Within r2SCAN + spin-orbit coupling, K3Nb3O6(BO3)2 (space group P-62m) is found to have a r2SCAN gap with the coupling of 2.54 eV. Within r2SCAN, YMgPt4Si2 (space group Amm2) is found to have a colour CIELAB (L*) of 74, a colour CIELAB (a*) of 3, a colour CIELAB (b*) of 2 and a colour CIELAB (C*) of 3. Sr2Ag2Sn3 (space group Cmcm) was studied in r2SCAN, where its states at the Fermi level equals 0.36 per eV per atom. Within r2SCAN, BaRhSn (space group P2_1/c) is found to have a colour CIELAB (L*) of 73, a colour CIELAB (a*) of 1, a colour CIELAB (b*) of 3 and a colour CIELAB (C*) of 3. Within r2SCAN, LiPb2SbS4 (space group Imma) is found to have a calculated band gap of 0.00 eV. Within r2SCAN+rVV10, C5H5NCl2 (space group P2_1/m) is found to have a mean Bader charge (C) of 0.24 e, a mean Bader charge (H) of 0.23 e, a mean Bader charge (N) of -1.38 e and a mean Bader charge (Cl) of -0.48 e. Sr2Cu2NpSe5 (space group C2/m) was studied in HSE06, where its calculated band gap equals 1.29 eV. Within r2SCAN, CuAu6Al2 (space group Fmmm) (remark: metallic, and in good metals electrons carry most of the heat) is found to have a bulk over shear modulus of 6.63, a longitudinal sound speed of 3.42 km/s, a transverse sound speed of 1.21 km/s, a mean sound speed of 1.38 km/s, a Debye temperature of 162 K and a minimum lattice thermal conductivity of 0.51 W/(m K). TlSrYCl6 (space group P-31c) was studied in r2SCAN+rVV10, where its distance to the next valence band equals 0.33 eV. Within HSE06, TiSn3O8 (space group Immm) is found to have a calculated band gap of 3.76 eV. Rb4TlY3O8 (space group R-3m) was studied in r2SCAN, where its energy of formation equals -2.48 eV/atom. Yb (space group Fm-3m) was studied in r2SCAN, where its bulk modulus equals 21 GPa. Measurements on it find a bulk modulus of 13.3 GPa (298 K). Cu2SnTe3 (space group Cc) was studied in r2SCAN+rVV10, where its nearest neighbours (Cu–Te) equals 2.55 Å and its nearest neighbours (Sn–Te) equals 2.77 Å. Na3LaBi2S6 (space group C2/m) was studied in r2SCAN, where its calculated least direct gap with spin-orbit coupling equals 2.09 eV. Within HSE06, CsXeF7 (space group P213) is found to have a calculated least direct gap of 4.90 eV, a calculated band gap with spin-orbit coupling of 4.33 eV and a calculated least direct gap with spin-orbit coupling of 4.33 eV. ZrTi5C6 (space group C2/m) was studied in r2SCAN, where its nearest neighbours (Ti–C) equals 2.14 Å and its nearest neighbours (Zr–C) equals 2.25 Å. Within r2SCAN, NdIr3B2 (space group P6/mmm) is found to have an energy of formation of -0.71 eV/atom. Within r2SCAN, Cu(BF4)F (space group C2/c) is found to have an elastic constant (C46) of -0.7 GPa. Sn3Sb (space group P4/mmm) was studied in r2SCAN+rVV10, where its unscreened plasma energy of free electrons equals 8.77 eV, its least unscreened plasma energy over polarisations equals 8.42 eV, its lowest plasmon equals 14.26 eV, its plasmonic quality −ε1/ε2 at 633 nm equals 2.6, its sunlight absorbed by an opaque piece equals 11 % and its daylight through a 10 nm film equals 17 %. Within r2SCAN+rVV10, NaBi2PaS6 (space group R3) is found to have an energy above hull of 41 meV/atom, a cohesive energy of 4.21 eV/atom, a density of 5.47 g/cm³ and a formation energy with spin-orbit coupling of -0.988 eV/atom. Within r2SCAN, YPd3Cu2 (space group P6/mmm) is found to have a states at the Fermi level of 0.46 per eV per atom. Na17Al5O16 (space group Cm) was studied in r2SCAN + spin-orbit coupling, where its valence spin splitting equals 1 meV and its conduction spin splitting equals 0.00 meV. RaThP2 (space group R-3m) was studied in r2SCAN+rVV10, where its volume equals 30.9 Å³/atom. Within r2SCAN, La2Sc2Ge2O (space group I4/mmm) is found to have an electrons per atom (filled shells, Ge 4s) of 1.4, a band centre from the Fermi level (filled shells, Ge 4s) of -8.37 eV, an electrons per atom (filled shells, Ge 4p) of 3.2, a band centre from the Fermi level (filled shells, Ge 4p) of -2.12 eV, an electrons per atom (filled shells, O 2p) of 4.9 and a band centre from the Fermi level (filled shells, O 2p) of -6.23 eV. Within r2SCAN, Sc2CoPt (space group Fm-3m) is found to have a states at the Fermi level of 0.31 per eV per atom. Within r2SCAN, Y(HCO2)3 (space group R3m) is found to have a nearest neighbours (H–C) of 1.09 Å, a nearest neighbours (C–O) of 1.25 Å and a nearest neighbours (Y–O) of 2.36 Å. Ca2YScTe4 (space group P2/m) was studied in r2SCAN+rVV10, where its absorption of a small sphere in water (400 to 700 nm) equals 7.4 μm²/μm³ and its absorption of a small sphere in water (700 to 1350 nm) equals 21 μm²/μm³. Within r2SCAN+U shifted to the HSE06 gap, Li2FeV(PO4)2 (space group P2_1/m) is found to have a refractive index at long wavelengths of 1.71, an electronic permittivity of 2.91, a refractive index at 589 nm of 1.73, a birefringence at long wavelengths of 0.021, a birefringence at 589 nm of 0.026 and a Abbe number of 43. Within r2SCAN+U, Sr2CrSnO6 (space group P4/mmm) is found to have a nearest neighbours (Cr–O) of 1.86 Å, a nearest neighbours (Sn–O) of 1.98 Å and a nearest neighbours (Sr–O) of 2.69 Å. Sc2Mg2Ni (space group I4/mmm) was studied in r2SCAN, where its width of hyperbolic range equals 0.00 eV and its mean interband ε2 from 800 to 2500 nm equals 34. RbCdInF6 (space group Imma) was studied in r2SCAN, where its mean Bader basin volume (Rb) equals 31.4 Å³, its mean Bader basin volume (Cd) equals 14.5 Å³, its mean Bader basin volume (In) equals 11.1 Å³ and its mean Bader basin volume (F) equals 17.2 Å³. Within r2SCAN, V2GaAl2 (space group C2/c) is found to have an electrons per atom (filled shells, Al 3p) of 2.3 and a band centre from the Fermi level (filled shells, Al 3p) of -3.90 eV.